Computed values

According to HSE06, the (11-20) surface of InAl4As4Sb [R3m] (8.3 Å film) has an average nearest-neighbor distance ⟨dNN⟩ of 2.478 Å, a film thickness (nucleus to nucleus) of 7.216 Å and a closest atom–atom distance of 2.422 Å.
At the PBEsol level, a (110)-oriented surface of FeIr2Ni8 [No. 12] (thickness t = 6.8 Å) shows an E_surf of 2.96 J/m^2.
At the LDA level, a (100)-oriented surface of MgGaNO [No. 29] (thickness t = 14.0 Å) shows a calculated E_gap of 1.62 eV.
At the SG4 level, a neutral silicon-on-indium antisite defect in Zr4InSiC2 [No. 187] (supercell of 32 atoms) shows a N(E) within ~0.4 eV of EF of 0.355 states/eV per atom.